Computed values

DFT-r2SCAN run on amorphous As42Ge21Se37 (remark: a learned potential made the glass) finished: total dielectric constant (electronic + ionic) = 12.8
DFT-r2SCAN run on a-Ta16Nb12.6O71.4 (remark: a learned potential made the glass) finished: total dielectric constant (electronic + ionic) = 20.1
DFT-r2SCAN run on a-Ta20.7Zr6.7Sc3O69.6 (remark: a learned potential made the glass) finished: total dielectric constant (electronic + ionic) = 20.6
DFT-r2SCAN run on amorphous Ge47S48Te5 (remark: a learned potential made the glass) finished: total dielectric constant (electronic + ionic) = 17.5
DFT-r2SCAN run on glassy In0.34Sn0.34Zn0.32O1.51 (remark: a learned potential made the glass) finished: total dielectric constant (electronic + ionic) = 16.2
DFT-r2SCAN run on a-Ti13.8Y12.4Zr9.2O64.6 (remark: a learned potential made the glass) finished: total dielectric constant (electronic + ionic) = 23.5
DFT-r2SCAN run on a-Hf30.3Nb2.6O67.1 (remark: a learned potential made the glass) finished: total dielectric constant (electronic + ionic) = 18.9
DFT-r2SCAN run on a-GeSeS (atomic ratio Ge:Se:S = 31:50:19) (remark: a learned potential made the glass) finished: total dielectric constant (electronic + ionic) = 6.99
DFT-r2SCAN run on a-Zr16.1Hf9Y7.8Al6.3O39.5N21.3 (remark: a learned potential made the glass) finished: total dielectric constant (electronic + ionic) = 25.5
DFT-r2SCAN run on amorphous Al67Lu33 oxide (remark: a learned potential made the glass) finished: total dielectric constant (electronic + ionic) = 10.9
DFT-r2SCAN run on a-Zn32.3W5.6In5.2O56.9 (remark: a learned potential made the glass) finished: total dielectric constant (electronic + ionic) = 15.5
DFT-r2SCAN run on a-Si23.8Zn6.6Al6.2O63.4 (remark: a learned potential made the glass) finished: total dielectric constant (electronic + ionic) = 5.33